First-principles data

At the r2SCAN+rVV10 level, the band of the wag of NH2 bonded to Hf and Si (mixed with the rock of NH2 bonded to Si; Si-N stretch of NH2 bonded to Si; the lower in wavenumber of 2 such; one mode per cell) at the reacting site after the step N-H* + HfCl4 → N-HfCl3* + HCl on (101)-oriented alpha-cristobalite SiO₂ with 4.9 surface NH₂ sites per nm² (simulation cell of 1.6 nm²) (remark: not checked against measurements; one of several forms of this termination; the product may have lower forms) shows an infrared intensity I_⊥ (per cell, field perpendicular to the surface plane) of 6.8 km/mol.